## CaBe$_{13}$ (space group Fm$\bar{3}$c)
r2SCAN meta-GGA results
maximum zone-center phonon frequency without the nonanalytic correction: 717 cm⁻¹
frequency of the lowest-lying optical mode: 217 cm⁻¹
root-mean-square vibrational frequency: 505 cm⁻¹

## diamond (carbon)
r2SCAN+rVV10 results
maximum zone-center phonon frequency without the nonanalytic correction: 1326 cm⁻¹
dominant Raman peak position (700–1400 cm⁻¹ window): 1326 cm⁻¹
differential Raman cross-section per unit volume of the most intense peak between 700 and 1400 cm⁻¹: 902.1 10⁻⁹ per cm and steradian
Raman area ratio A$_{peak}$/A$_{total}$ (strongest peak within 700–1400 cm⁻¹ over full spectrum): 100 %
total Raman scattering efficiency in the 700–1400 cm⁻¹ range (excluding LO modes): 902.1 10⁻⁹ per cm and steradian
expt.: highest zone-centre phonon = 1332 cm⁻¹ (diamond, single crystal, Raman)